Calculated properties

We ran HISS on a nanosheet of ReMoS₃Te [Pm, monoclinic] (number of layers: 5) (remark: doubtful) and found that its E_vac − EF is 3.9 eV.
When a Cu-for-Ni substitution (next to 3 Fe and 9 Ni) in Ni₈Co₃Fe [P3̄1m, trigonal] (1 out of 24) is calculated with PBEsol, the density of electronic states g(E) within roughly 0.4 eV on either side of the Fermi level is 1.086 states/eV per atom, the spin polarization ratio near the Fermi energy is -62.51 %, the total spin magnetic moment of the cell is 37.42 Bohr magnetons and the maximum local spin moment is 2.739 Bohr magnetons.
When Cd₃Zn₃S₄Se₂ [P1, triclinic] is calculated with PBEsol, the V/N is 23 Å³/atom.
When Ga₂Zn₂Y(1 0 0) surface [P4/nmm, tetragonal] (6.1-Å-thick slab) is calculated with r2SCAN+SOC (remark: doubtful: it includes the strain energy of another functional's geometry), the surface energy is 1.2 J m⁻².
When a slab cut parallel to the (101̄0) plane of AlCrTaC (slab thickness of about 8 Å, indexed in the ordered cell, Al atoms nearest the surface replaced with Ti) is calculated with PBEsol (remark: doubtful), the net magnetization is 0.1 μB per atom.
When a Pd-for-Rh substitution in Ga₂AuRhSr [Cmme, orthorhombic] (1 out of 6) is calculated with PBEsol (remark: doubtful), the substitution energy E_sub is -0.2 eV.
We ran AM05 on a neutral Mg vacancy (10-fold site) in Co₂La₄Mg₃ [P2/m, monoclinic] (36-atom cell, μi = μi(pure element)) (remark: doubtful: it includes the strain energy of another functional's geometry) and found that its E_f is 1.4 eV.
We ran LDA on a Cr-for-Pt substitution in damiaoite (In₂Pt) (1 out of 8) and found that its density of electronic states g(E) within roughly 0.4 eV on either side of the Fermi level is 0.442 states/eV per atom, its spin polarization ratio near the Fermi energy is -1.11 %, its total spin magnetic moment of the cell is 3.274 Bohr magnetons and its maximum local spin moment is 3.154 Bohr magnetons.
We ran HSE06 on Al₂Ga₃P₂Sb₃ [R3m, rhombohedral] (remark: doubtful: it includes the strain energy of another functional's geometry) and found that its E_form is -0.3 eV per atom.
We ran PBEsol on GaInCdSiAs₄ [I4̄, tetragonal] and found that its V/N is 25 Å³/atom.
When Li₈Te₃SeO₁₆ [P2, monoclinic] is calculated with DD-PBE0, the calculated E_gap is 5.0 eV.
When RbCl₂F(0 1 0) surface [Cm, monoclinic] (9.2-Å-thick slab) is calculated with LDA, the conduction band minimum below the vacuum level is 3.9 eV.
When NiAgAl3 [R3m] is calculated with EAM (force field), the V/N is 16 Å³/atom.
When a Nb-for-Hf substitution (site 1 of 2) in Hf₄C₂SbAs [P6̄m2, hexagonal] (1 out of 16) is calculated with r2SCAN, the density of electronic states g(E) within roughly 0.4 eV on either side of the Fermi level is 0.398 states/eV per atom.
When GaCd₂LiS₄ [I4̄2m, tetragonal] is calculated with PBEsol, the calculated largest Eg near the Fermi energy is 1.963 eV and the calculated E_LUMO − E_HOMO is 1.963 eV.
When Ru₂CaBa₃O₈Cl [Cm, monoclinic] (intermediate pair) is calculated with PET-OMat-S (machine-learned potential), the E_int of the pair (< 0 for attraction) is 0.101 eV.